Simulation summary

r2SCAN on HSE06 geometries run on monoclinic ZrO2 (#14), pair made of a strontium dopant on a zirconium site and a tantalum dopant on a zirconium site (SrZr–TaZr), charge -2, spin 1/2, about C1 symmetry, nucleus: O with 3 Zr at 2.07 to 2.36 Å and 1 Ta at 2.27 Å, 2.27 Å from the atom with the most spin (remark: the sign means little, as η is near 1) finished: ¹⁷O NQCC = -1.29 MHz
r2SCAN on HSE06 geometries run on m-HfO2, pair made of a tungsten dopant on a hafnium site and the hydrogen interstitial (W_Hf–H_i), charge 0, spin 1/2, about C1 symmetry, nucleus: O with 1 W at 2.01 Å, 2 Hf at 2.05 to 2.14 Å and 1 H at 2.18 Å, 2.01 Å from the atom with the most spin finished: ¹⁷O NQCC = -2.76 MHz, ∫(ρ↑ − ρ↓) dV over the atom's Voronoi cell = 0.053 electrons
r2SCAN on HSE06 geometries run on zircon (ZrSiO4), pair made of a fluorine dopant on an oxygen site and a phosphorus dopant on a silicon site (FO–PSi), charge -1, spin 1/2, about C1 symmetry, nucleus: O with 1 Si at 1.62 Å and 2 Zr at 2.21 to 2.24 Å, 5.65 Å from the atom with the most spin (remark: this charge is never the stable one; the sign means little, as η is near 1) finished: ¹⁷O NQCC = -2.67 MHz
r2SCAN on HSE06 geometries run on theta-Al2O3, pair made of a fluorine dopant on an oxygen site and a magnesium dopant on an aluminum site (FO–MgAl), charge +1, spin 1/2, on the O site with 3 Al at a mean 1.83 Å and the Al site with 6 O at a mean 1.93 Å, about C1 symmetry, nucleus: O with 2 Al at 1.83 to 1.98 Å and 1 Mg at 2.10 Å, with the most spin (remark: HSE06, which gave the structure, may spread the hole too far) finished: ¹⁷O NQCC = -9.38 MHz, ∫(ρ↑ − ρ↓) dV over the atom's Voronoi cell = 0.595 electrons
r2SCAN on HSE06 geometries run on ordered Hf0.5Zr0.5O2 (#7), pair made of a magnesium dopant on a hafnium site and a titanium dopant on a hafnium site (MgHf–TiHf), polar orthorhombic phase, Hf and Zr in alternate (001) planes, charge -1, spin 1/2, about C1 symmetry, nucleus: O with 2 Hf at 2.02 to 2.21 Å and 1 Zr at 2.16 Å, 2.64 Å from the atom with the most spin (remark: this charge is never the stable one) finished: ¹⁷O NQCC = 1.69 MHz, ∫(ρ↑ − ρ↓) dV over the atom's Voronoi cell = 0.076 electrons
PBEsol on HSE06 geometries run on HfSiO4 (#141), pair made of a fluorine dopant on an oxygen site and a nitrogen dopant on an oxygen site (FO–NO), charge +1, spin 1/2, about Cs symmetry, nucleus: O with 1 Si at 1.63 Å and 2 Hf at 2.11 to 2.29 Å, 2.76 Å from the atom with the most spin, mean of 2 alike (remark: the sign means little, as η is near 1) finished: ¹⁷O NQCC = -2.43 MHz
DD-PBE0 on HSE06 geometries run on monoclinic Ga2O3, pair made of a calcium dopant on a gallium site and a gallium vacancy (CaGa–VGa), charge -1, spin 1/2, on the Ga site with 4 O at a mean 1.84 Å and the Ga site with 6 O at a mean 2.00 Å, about C1 symmetry, nucleus: O with 1 O at 1.30 Å, 1 Ga at 2.18 Å and 1 Ca at 2.37 Å, with the most spin (remark: the sign means little, as η is near 1) finished: ¹⁷O NQCC = 15.1 MHz
r2SCAN on HSE06 geometries run on rutile TiO2 (P42/mnm), F on O's site next to F on O's site, charge 0, spin 1, about C2 symmetry, nucleus: O with 3 Ti at 1.89 to 2.03 Å, 2.03 Å from the atom with the most spin, mean of 2 alike finished: ¹⁷O NQCC = 1.24 MHz, ∫(ρ↑ − ρ↓) dV over the atom's Voronoi cell = 0.008 electrons